Calculated properties

crystal & space group & functional & result \\
\hline
NiAl2GeO6 & R3 & r²SCAN+U & rms displacement at 298 K (Ni, c) 0.060 Å; rms displacement at 298 K (Ni, perpendicular to c) 0.055 Å; rms displacement at 298 K (Al, c) 0.058 Å; rms displacement at 298 K (Al, perpendicular to c) 0.056 Å; rms displacement at 298 K (Ge, c) 0.051 Å; rms displacement at 298 K (Ge, perpendicular to c) 0.049 Å \\
BaEu$_{2}$PtO$_{5}$ & P$\bar{4}$b2 & r2SCAN meta-GGA & states at Fermi level with spin-orbit coupling 0.61 per eV per atom \\